Computed values

compound; symmetry; system; theory; remark; result
Pb3Sn3S4Se2; P3m1; +2% strain applied along the [0001] axis; PET-OMat-S (machine-learned potential); without LO-TO splitting; maximum zone-center phonon frequency (no LO-TO splitting) 221 cm-1
CaMgAgAuCd; C222_1; -; r2SCAN meta-GGA; -; lowest ω_opt(Γ) (< 0 if imaginary) 31.61 cm-1
GdSnC; P4/nmm; -; MACE-MPA-0 (machine-learned potential); -; lowest ω_opt(Γ) (< 0 if imaginary) -173.9 cm-1
Ta5Rh; C2/m; -; HSE06 hybrid DFT; without LO-TO splitting; maximum zone-center phonon frequency (no LO-TO splitting) 194 cm-1